DFT results

Calculations on CuAsBr (R-3m, #166) with r²SCAN+rVV10 yield a Drude plasma frequency of 0.43 eV, a vF,rms of 2.28 ×10⁵ m/s, a ρ·λ of 700 ×10⁻¹⁶ Ω m², a min. plasma freq. of 0.38 eV, an ωp,max of 0.46 eV and a product of resistivity and electron mean free path along the most favourable axis of 674 ×10⁻¹⁶ Ω m². With r2SCAN, we obtain for Pd2SnGe (P21/m, #11) an electric field gradient Vzz at Sn of -8.43 ×10²¹ V/m², a Sn quadrupolar asymmetry parameter ηQ of 0.45, an electric field gradient Vzz at Ge of -5.56 ×10²¹ V/m², a Ge quadrupolar asymmetry parameter ηQ of 0.80, a modulus of the germanium nuclear quadrupole coupling e²Qq/h of 26.4 MHz and a highest ν_NQR(Ge) of 4.16 MHz. With r²SCAN+rVV10, we obtain for Y3PoI7 (P3m1) an electric field gradient Vzz at Y of 0.66 ×10²¹ V/m², an Y quadrupolar asymmetry parameter ηQ of 0.15, an electric field gradient Vzz at Po of 10.7 ×10²¹ V/m² and a Po quadrupolar asymmetry parameter ηQ of 0.00. Calculations on CoTh6Cl15 (Im-3m, #229) with r²SCAN+rVV10 yield a n(Co 3d) per atom summed over filled states of 7.6, a centroid of the occupied Co 3d PDOS (E_VBM = 0) of -2.20 eV, a n(Th 6d) per atom summed over filled states of 2.2, a centroid of the occupied Th 6d PDOS (E_VBM = 0) of -3.65 eV, a n(Th 5f) per atom summed over filled states of 0.5 and a centroid of the occupied Th 5f PDOS (E_VBM = 0) of -3.29 eV.